| compound | symmetry | case | functional | O vacancy migration barrier for 3D diffusion (machine-learning potential) [eV] |
|---|---|---|---|---|
| BaGe2O5 | Cmce | ion: O, by: vacancy, directions: 3 | a learned potential (on structures that it relaxed and DFT didn't) | 2.72 |
| Ga2Al4O9 | C2/m | ion: O, by: vacancy, directions: 3 | a learned potential (on structures that it relaxed and DFT didn't) | 2.19 |